Computed values

TaPt2SeS4Te (Cm, no. 8) by vdW-DF3-opt1 (remark: doubtful: it includes the strain energy of another functional's geometry) -> ΔH_mix relative to TaPt2Se5Te (Cm) and TaPt2S5Te (Cm) -17.81 meV atom⁻¹